Computed values

- gamma-InSe, +3.38% shear strain between [1-100] and [11-20]: HSE06+D3 nearest-neighbor distance averaged over all atoms 2.631 Å, shortest In–neighbor distance in the first coordination shell 2.630 Å, longest In bond length in the first coordination shell 2.788 Å
- trigonal Mo2CrS2Se4 in P3m1, -3% biaxial strain in the (0001) plane, other dimensions held: r2SCAN+rVV10 (remark: not the ground state; doubtful; without LO-TO splitting) highest phonon wavenumber at q = 0 (without LO–TO splitting) 498 cm^-1
- hexagonal TiS in P-62m: r²SCAN lowest zone-center optical phonon frequency (negative if imaginary) 104.3 cm^-1
- rhombohedral TiW4 in R-3m: PET-OMat-S (machine-learned potential) lowest zone-center optical phonon frequency (negative if imaginary) 152.3 cm^-1
- tetragonal MgYZn2Pb in I-4m2: r²SCAN lowest zone-center optical phonon frequency (negative if imaginary) 67.08 cm^-1
- tetragonal MgZr3N4 in I4/mmm: MACE-MPA-0 (machine-learned potential) (remark: without LO-TO splitting) highest phonon wavenumber at q = 0 (without LO–TO splitting) 450 cm^-1
- 4H-SiC, +1.5% shear strain between [0001] and [1-100]: non-SCC DFTB (tight binding) lowest zone-center optical phonon frequency (negative if imaginary) 202.5 cm^-1
- PbTiF6 in Fm-3m, -1.5% uniaxial strain along [001]: GGA-PBEsol elastic strain energy 2.033 meV per atom, applied uniaxial stress (σ > 0 for tension) -2.248 GPa
- rhombohedral AlRhF6 in R-3, +1.5% uniaxial strain along [1-100]: r²SCAN lowest zone-center optical phonon frequency (negative if imaginary) 164.9 cm^-1, relative permittivity εr (electronic contribution, averaged over directions) 2.675, directionally averaged long-wavelength refractive index 1.635
- rhombohedral Be2Cd3S3Se2 in R3m: GGA-PBEsol (remark: doubtful) relative permittivity εr (electronic contribution, averaged over directions) 6.801, directionally averaged long-wavelength refractive index 2.608
- IrPt in P4/nmm: PET-OMat-S (machine-learned potential) lowest zone-center optical phonon frequency (negative if imaginary) 81.36 cm^-1
- tetragonal BiSbOS2 in P4/nmm, +3% biaxial strain in the (001) plane: r2SCAN+D3(BJ) atomic volume 21.5 A^3/atom